* splitting of Al(CH3)3F* into co-products Al(CH3)2F* and CH3* on the (111) face of rhodium: r2SCAN+rVV10//rev-vdW-DF2 (remark: this method puts whole depositions too far uphill; a bond is so stretched that an adsorbate may be little more than its pieces; a pose with a barely broken bond is lower; the slab's lower magnetic state isn't used) ΔE of reaction with adsorbates at infinite separation -1.75 eV
* a-Si3N4 surface bearing 4.3 NH2 groups and 4.3 NH groups per nm², reaction Ru(C6H6)(chd) → Ru(C6H6)* + chd (Ru(C6H6)(chd) = (benzene)(1,3-cyclohexadiene)ruthenium) at a full inhibitor layer of acetylacetone (enol) (bound by Hacac + NH2* → C5H7O2* + NH3; 3.4 per nm²), less one molecule per cell,, 1.16 nm² cell: r2SCAN+rVV10 (remark: not checked against measurements; a spectator ligand has slipped on or left its metal; its edge-sharing tetrahedra may be unusually reactive; one patch of a glass that a learned potential made; the slab has a lower form) overall energy change of reaction from isolated reactants to isolated products 2.98 eV
* the reaction MoCp(CO)2(NO)* + O* → Mo(cyclo[CCHCHCHCH])(CO)2(NO)* + OH* on Mo(321): optB88-vdW//rev-vdW-DF2 (remark: this method puts whole depositions too far uphill) ΔE of reaction with adsorbates at infinite separation 0.39 eV
* InF3(01-12), ligand transfer F* + Sn(acac)2 → acac* + SnF(acac), which hands acac to a top In atom (originally bonded to 6 F), 1.17 nm² cell: r2SCAN+rVV10 (remark: not checked against measurements) ΔE_r from isolated reactants to desorbed products -0.64 eV
* SiCl3F(a) → SiCl2F(a) + Cl(a) on the (110) face of CsCl-prototype RuSi terminated by both Ru and Si: optB88-vdW//rev-vdW-DF2 (remark: not checked against measurements) ΔE of reaction with adsorbates at infinite separation -0.87 eV
* reaction AlH(N(CH3)2)2* → AlH(N(CH3)2)* + N(CH3)2* on Al-terminated γ-TiAl(110): r2SCAN+rVV10//rev-vdW-DF2 (remark: this method puts whole depositions too far uphill; the slab's lower magnetic state isn't used) ΔE of reaction with adsorbates at infinite separation 0.43 eV
* CH3C(C)CHCC* → CH3C(C)CHC* + C* on O-precovered Ru(0001) (11.8 O/nm²), 1.02 nm² cell: r2SCAN+rVV10//rev-vdW-DF2 (remark: not checked against measurements) ΔE of reaction with adsorbates at infinite separation 0.89 eV
* the reaction SiBr2CH3* → SiBrCH3* + Br* on Si-terminated Mo3Si(110): r2SCAN+rVV10//rev-vdW-DF2 (remark: not checked against measurements) ΔE of reaction with adsorbates at infinite separation -0.04 eV